First-principles data

When La₆IrGa₂ (Amm2) is calculated with r²SCAN, the real dielectric function ε1(633 nm) is -5.9 and the ε″(633 nm) is 22. We ran r²SCAN+rVV10 shifted to the HSE06 gap on RbCuTeBr₆ (C2) and found that its n∞ is 2.23, its high-frequency dielectric constant is 4.98, its refractive index at 589 nm is 2.60, its long-wavelength refractive-index anisotropy is 0.157, its optical birefringence at 589 nm is 0.450 and its direct absorption edge (α = 1 μm⁻¹) is 2.38 eV. We ran r²SCAN on Au3GeSb2 (I4/mmm) and found that its ρλ along the worst axis is 16.8 ×10⁻¹⁶ Ω m². We ran r²SCAN shifted to the HSE06 gap on Sm₂DyErN₄ (P2/m) and found that its n(589 nm, E ⊥ ab) is 2.81, its index of refraction along b at a wavelength of 589 nm is 2.82 and its refractive index na at 589 nm is 2.83. When NaBi₃O₄Br₂ (Amm2) is calculated with r²SCAN, the O quadrupolar coupling constant CQ (absolute value) is 4.24 MHz and the highest O NQR frequency is 1.26 MHz. We ran r²SCAN on Sr₃Pd₈Au (R3̄m) and found that its CIE L* is 79, its color coordinate a* is 1, its CIELAB b* is 3 and its metric chroma C*ab is 3. We ran r²SCAN+rVV10 on ordered ZnTe₀.₅Se₀.₅ (P3m1) and found that its rigidity modulus is 26.3 GPa, its Young's modulus is 68.5 GPa, its Poisson's coefficient ν is 0.30, its crystal density is 5.54 g/cm³, its bulk modulus B is 58.2 GPa and its universal anisotropy is 0.26. We ran HSE on SrIn₂Sn₂ (P3̄m1) and found that its calculated bandgap energy is 0.0 eV. When SrPd₂GeAs (I4mm) is calculated with r²SCAN, the minimum Pd–Ge interatomic distance is 2.52 angstrom, the minimum Ge–As interatomic distance is 2.56 angstrom and the minimum Sr–As interatomic distance is 3.34 angstrom. We ran r²SCAN+rVV10 on CsBa2YCl8 (P2/m) and found that its cesium electric field gradient (Vzz) is -6.75 ×10²¹ V/m², its asymmetry parameter η of the Cs EFG tensor is 0.17, its Cs quadrupolar coupling constant CQ (absolute value) is 0.559 MHz, its highest Cs NQR frequency is 0.120 MHz, its barium electric field gradient (Vzz) is -7.63 ×10²¹ V/m² and its asymmetry parameter η of the Ba EFG tensor is 0.60. We ran r²SCAN+U on W₅O₁₁(PO₄)₂ (P2₁) and found that its net spin moment μS from a spin-orbit calculation is 0.04 μB per formula unit. When Rb₂MnSnBr₆ (Fm3̄m) is calculated with r²SCAN+U+rVV10, the valence-band separation Ev1 − Ev2 within the VBM spin channel is 0.37 eV. We ran r²SCAN+rVV10 on MnP₂S₈ (P1̄) and found that its max. atomic-sphere spin moment ms is 3.01 μB. When La₄Si₇ (C2/m) is calculated with r²SCAN, the V/N is 23 Å³/atom. When Hf₂MnIr (P4/mmm) is calculated with r²SCAN, the CIE L* is 75, the color coordinate a* is 1, the CIELAB b* is -5 and the metric chroma C*ab is 5. When Na₅Sm₄Si₄O₁₆F (I4̄) is calculated with r²SCAN, the effective mass of electrons is 0.53 mₑ.